Si(100)-(2×1):H,OH with one of each on every dimer and all OH along the same edge of the row, C atom (bonded to 3 H and Al; one of 2 alike) of intact adsorbed AlMe2Cl, adsorbate coverage of 0.85 per nm² by PBEsol ΔSCF on r²SCAN+rVV10 geometries (remark: not checked against measurements) → C 1s core-electron binding energy shift (ΔCEBE) relative to C attached to 3 H and Al in an isolated (CH3)2AlCl molecule -2.05 eV
the reaction Hf(HN(CH3)2)(N(CH3)2)2(NH)* → Hf(N(CH3)2)2(NH)* + HN(CH3)2* on Hf/N-terminated HfN(100) by harmonic transition-state theory on r²SCAN+rVV10//rev-vdW-DF2 (remark: the same calculation in rev-vdW-DF2 missed its lab check on barriers; the program warned about an electronic state) → log10(kf/s⁻¹) at 200 °C 0.6, log10(kf/s⁻¹) at 300 °C 2.7, log10(kf/s⁻¹) at 400 °C 4.2, log10 of the backward rate constant in site⁻¹ s⁻¹ at 300 °C and unit coverages 2.2
beta1-ZnNi, no grain boundaries, completely diffuse surface scattering, orientation average by PBEsol + a Boltzmann size-effect model (remark: not checked against measurements; its bulk resistivity comes from a calculation that missed its lab check) → film resistivity ρ at t = 5 nm, T = 295 K 13.9 μΩ-cm, film resistivity ρ at t = 10 nm, T = 295 K 9.22 μΩ-cm, film resistivity ρ at t = 20 nm, T = 295 K 6.65 μΩ-cm, film resistivity ρ at t = 50 nm, T = 295 K 4.98 μΩ-cm
bilayer of H-WSTe (Te-W-S from the bottom) on MoSe2 in AbA AbA stacking, registry given bottom first, anions in caps, strained to a shared lattice constant a by HSE06-D3(BJ) on r²SCAN+rVV10 geometries (remark: not checked against measurements) → electrostatic potential step Δφ across the slab (vacuum above minus below) -1446.1 mV
amorphous In-Ga-Zn oxide (In:Ga:Zn = 1:1:2), Zn atom (neighbours O at 1.90 and 1.95 Å; nearest metal Ga at 2.82 Å; 1.78 Å from the defect) at an O vacancy holding one H (charge 0; as H on metal; the missing O was bonded to 1 Ga and 3 Zn; nearest metals Zn at 1.8 Å, Ga at 1.8 Å, Zn at 2.9 Å, Zn at 3.4 Å and Zn at 3.4 Å) by HSE06 on r²SCAN geometries (remark: a learned potential made the glass; this form is never the stable one in HSE06) → s-channel spin population in the atom's projector augmented-wave sphere 0.063 electrons, on-site p spin magnetisation within the PAW radius 0.057 electrons, d-orbital spin population in the atom's PAW sphere 0.014 electrons
α-cristobalite SiO2(101) surface with 4.9 single silanol groups per nm², C atom (in C12H15HfO; bonded to 3 C and Hf; one of 2 alike) of the adsorbed product of the step O-Hf(MeCp)2(OMe)* + H2O → O-Hf(MeCp)2(OH)* + MeOH (earlier: Hf(MeCp)2Me(OMe) binds at O-H and loses Me as CH4), adsorbate coverage of 0.61 per nm² by HSE06 ΔSCF on r²SCAN+rVV10 geometries (remark: not checked against measurements; the product may have lower forms) → core-level C 1s binding-energy shift (relative to C bonded to 3 C and Hf in gaseous Hf(MeCp)2Me(OMe)) 0.54 eV
interstitial oxygen in amorphous indium gallium zinc oxide (In:Ga:Zn = 2:3:1), peroxide site, bond lengths at q = 0: O–In 2.10 and 2.13 Å on one end, O–Ga 1.91 Å and O–In 2.33 Å on the other, EF = EC, μ_O = ½E(O2) by HSE06 (relaxed in HSE06) (remark: a learned potential made the glass; not checked against measurements, and a related check on crystals missed; one site in one model) → defect formation energy, q = 0 1.06 eV, defect formation energy, q = -2 -1.04 eV
reaction Ru(tmm)(CO)3* + O* → Ru(CH2C(CH)CH2)(CO)3* + OH* on Ru(0001) precovered with 5.0 O per nm², 1.59 nm² cell, tmm: trimethylenemethane by RPBE//rev-vdW-DF2 → activation energy Ea (reference: reactants adsorbed separately) 1.49 eV
gaseous CrCp, name: (cyclopentadienyl)chromium by B2GP-PLYP-D3(BJ)//ωB97X-D3(BJ) (remark: not checked against measurements) → electron affinity (vertical) 0.78 eV, adiabatic electron affinity EA_ad 0.87 eV, vertical detachment energy (VDE) of the anion 0.97 eV
single Sn atom on freestanding 1H-MoS2 monolayer with two adjacent S column vacancies (four S atoms missing) by r²SCAN+rVV10 (remark: this method missed its lab check) → energy of the transition state for crossing the sheet, with the free atom as zero -1.13 eV, energy relative to bulk Sn at the transition state for passing through 2.26 eV, energy at the through-sheet saddle point with respect to an adatom on the defect-free sheet 0.05 eV
gas-phase reaction MoCl3(OH)2 → MoCl3(OH) + OH by PBE0-D3(BJ) → Mo-O internuclear distance to the outgoing ligand in the undissociated reactant 1.833 Å, Σ(Wiberg-Mayer bond orders) to the leaving ligand 1.07, k_rel (relaxed force constant) of the bond undergoing dissociation 388 N/m, q_Bader(leaving ligand) in the reactant -0.43 e, electronic dissociation energy to frozen fragments 407 kJ mol⁻¹
TS for S penetration into the Al/Ni-terminated NiAl(110) surface, 1.4 S atoms/nm², between its most stable site on the surface and that 2.15 to 4.3 Å deep by rev-vdW-DF2 (remark: the saddle leads to a state with a displaced host atom) → d_min(S–Ni) 2.14 Å
F_O in the TiN(001)/a-HfO2/TiN(001) stack, interface #1, 4.5 Å from the electrode's outermost atomic layer, in amorphous HfO2, CN = 3 (Hf), 8.6×10¹³/cm² by LAK (remark: one site in one model; includes a wider rearrangement of the stack; not checked against measurements) → ΔEf at the gate-electrode Fermi level, F2 and O2 molecules as references -0.62 eV
ZrO2:Gd (Pca2₁, 6.25% cation-site substitution, 1.56% of O sites vacant for charge balance), (111) film with εxx = εyy = 0% in the film plane, one Zr30Gd2O63 SQS supercell, all polar units switched together via the tetragonal phase by GGA-PBEsol (remark: the same calculation in r2SCAN+rVV10 missed its lab check; real films switch at far lower fields) → forward-switching intrinsic Ec, from the steepest gradient of the energy–polarization path 6.8 MV/cm, Ec,int from the path's maximum slope, backward direction 5.0 MV/cm
Pd adatom on free-standing graphene with a divacancy having 4 edge C atoms substituted by N by RPBE on r²SCAN+rVV10 geometries (remark: the same calculation in r2SCAN+rVV10 missed its lab check) → Eb at the lowest-energy site, relative to the free atom (positive = bound) 4.57 eV, energy at the most stable site relative to an adatom on the pristine sheet -3.91 eV
indium zinc oxide (amorphous, 1 In per 3 Zn), O atom (bonded to 4 Zn; 3.06 Å from the defect) at an O vacancy (charge +2; the missing O was bonded to 2 In and 1 Zn; nearest metals In at 2.3 Å, Zn at 2.3 Å, In at 2.7 Å, Zn at 2.8 Å and Zn at 2.9 Å) by HSE06 on r²SCAN geometries (remark: such values missed their lab check; a learned potential made the glass) → electric quadrupole coupling constant C_Q of the O-17 nucleus 1.77 MHz
ordered Hf0.5Zr0.5O2 (No. 7), N in an interstitial position (N_i), polar orthorhombic phase, Hf and Zr in alternate (001) planes, charge 0, spin 1/2, about C1 symmetry, nucleus: O with 2 Hf at 2.06 to 2.16 Å and 1 Zr at 2.11 Å, 2.59 Å from the atom with the most spin by r²SCAN on HSE06 geometries → nuclear quadrupole coupling constant of ¹⁷O 1.70 MHz, spin-up minus spin-down electron count in the atom's Voronoi cell 0.031 electrons
ZrSiO4 (No. 141), H in an interstitial position next to H in an interstitial position (H_i–H_i), most favourable atomic arrangement for each defect charge by r2SCAN meta-GGA (remark: the pair may not be bound; not checked against measurements) → charge-state transition level (0/−2) referenced to the VBM 4.77 eV, dε(0/-2)/dP, referenced to the VBM 10 meV/GPa, linear pressure coefficient of E_CBM − ε(0/-2) 18 meV/GPa
tetragonal (P42/nmc) ZrO2 with Ce on 6.25% of the cation sites, clamped to the polar phase's (001) plane at -2% biaxial strain, in its own lowest orientation, one quasi-random Zr30Ce2O64 cell by HSE06 on r²SCAN+rVV10 geometries (remark: the same calculation in r2SCAN+rVV10 missed its lab check) → energy relative to the polar orthorhombic Pca2_1 film 10.9 meV per formula unit
gas-phase ion-pair formation e⁻ + Ta(NtBu)(NMe2) → Ta(NMe2)⁻ + NtBu⁺ (rearranged) + e⁻ by ωB97M-V//ωB97X-D3(BJ) (remark: not checked against measurements) → 0 K thermochemical threshold energy 11.61 eV
Hf2Si (I4/mcm), 0.2 at.% excess Si by RPBE + dilute-defect thermodynamics (remark: the same calculation in r2SCAN missed its lab check on diffusion in compounds; a lower path may exist) → effective Ea of diffusion by the Si vacancy mechanism at 300 °C, basal plane, sum of formation and migration energies 9.99 eV, Ea = E_f + Em for diffusion in the ab plane mediated by Hf antisite-vacancy pairs at 300 °C, effective value 14.84 eV, Ea = E_f + Em for diffusion in the ab plane mediated by Si antisite-vacancy pairs at 300 °C, effective value 4.56 eV, Q_eff for basal-plane diffusion via divacancies at 300 °C, E_f + Em 7.93 eV, basal-plane apparent activation energy for diffusion by the Hf interstitial mechanism at 300 °C, formation plus migration 8.22 eV, basal-plane apparent activation energy for diffusion by the Si interstitial mechanism at 300 °C, formation plus migration 4.23 eV
reaction Ni(iPr-amd)2(g) + SiH3N(CH3)2(g) → NiSi(s) + 2 CH3CH(CH3)NCHCH3(g) + 2/3 CH2CCH2(g) + CH3NCH2(g) + 2 CH3CN(g) + 11/3 H2(g), iPr-amd: N,N'-diisopropylacetamidinate by ωB97M-V with measured sublimation enthalpies and rev-vdW-DF2's formation energy of the solid (remark: this method missed its lab check) → ΔH_rxn(298 K) 3.47 eV
GaN, P incorporated on the N sublattice (P_N), charge 0, atom: N with 4 Ga at 1.93 to 1.95 Å, 3.3 Å from the defect by r2SCAN meta-GGA → ground-state Bader charge of N -1.61 e, shift in the QTAIM atomic charge of N from its value in the defect-free crystal 0.00 e
wurtzite-structure AlN with 8.33% of its cation sites occupied by La, (0001) film, biaxial strain ε = +1%, one quasi-random cation arrangement in an Al44La4N48 cell by DFT-LDA (remark: not checked against measurements) → clamped static relative permittivity perpendicular to the c axis 10.01, ε∥(0) for E ∥ c at fixed strain 12.09